Calculated properties

| Compound | Case | Method | C-H distance (bond that the reaction breaks) [Å] | C-H Mayer bond order (bond that the reaction breaks) | O-H distance (bond that the reaction forms) [Å] | O-H Mayer bond order (bond that the reaction forms) |
|---|---|---|---|---|---|---|
| entrance complex for the Ga(C₂H₄)(C₂H₅)₂ + H₂O abstraction channel of the gas-phase Ga(C₂H₅)₃ + OH reaction | doublet | ωB97X-D3(BJ) | 1.10 | 0.97 | 2.95 | 0.00 |